rev-vdW-DF2//r²SCAN+rVV10 run on amorphous SiO2 with a free OH coverage of 1.4 per nm², ligand transfer O* + GeF4 → O-GeF3* + F*, which hands F to a top Si atom (originally bonded to 4 O), in-plane supercell area: 1.45 nm2 (remark: not checked against measurements; a higher saddle may lie on the way; one patch of a glass that a learned potential made; the saddle covers only a later part of the step; the saddle covers only part of the step; the site is in a strained three-membered ring; the surface is metastable, as it has a lower form) finished: reverse barrier = 1.83 eV
r²SCAN+rVV10 run on SiO2 on strained Si0.5Ge0.5(001), lattice-matched in-plane to Si, Si dangling bond (backed by two Si and one Ge, a centre of the Pb family) near the interface, 0.9 Å into the Si0.5Ge0.5 from interface 1, total charge 0, reaction: Si-F + H2O → Si-OH + HF (remark: one path at one site in one model; not checked against measurements) finished: reverse barrier = 0.93 eV
r²SCAN+rVV10 run on H-terminated Si0.5Ge0.5(100)-(2×1) with one H per dimer atom, etch step (*Si)Ge(OH)3 + H2O(g) + H2O(g) → *SiH + Ge(OH)4(g) + H2O(g) (H2O breaking the last Ge-Si back bond, with a second H2O as the proton's relay; once the site has reacted with 2 H2O), reacting Ge initially has nearest neighbors O at 1.78, 1.79 and 1.80 Å and Si at 2.39 Å and loses its bond to the one at 2.39 Å, 1.22 nm² cell (remark: this method missed its lab check on barriers; a lower path may exist; may include the relief of strain in an etched pit; one random arrangement of the alloy) finished: reverse barrier (from the adsorbed products) = 1.64 eV
r²SCAN+rVV10 run on Si(100)-(2×1), with one H on each dimer atom, etch step (*Si)2(*SiH)SiH + Br(g) → (*Si)2(*SiH)Si• + HBr(g) (Br• taking H), 1.18 nm² cell (remark: this method missed its lab check on barriers; a barrierless path may exist; a lower path may exist; semilocal DFT tends to lower or remove radicals' barriers; the product is barely a minimum; the saddle may be that of another motion) finished: reverse barrier (from the adsorbed products) = 0.00 eV, overall barrier (largest rise from any state to a later one, desorption included) = 0.30 eV